Compound	Case	Theory	Upward displacement of the Si atom at 88.49 fs [Å]	Upward displacement of the Si atom at 116.31 fs [Å]	Upward displacement of the Si atom at 156.06 fs [Å]
clean (100) surface of Si0.5Ge0.5 with a p(2×2) arrangement of buckled dimers	recoil ejection of Si from the surface, kick along the outward normal to the Si atom, which has 2 Si-Ge and 1 Si-Si bonds to the surface and lies 0.90 Å below the highest atom, 1.22 nm² cell at 0 K, one trajectory after a recoil of 6.718 eV	r2SCAN molecular dynamics	3.57	4.02	4.52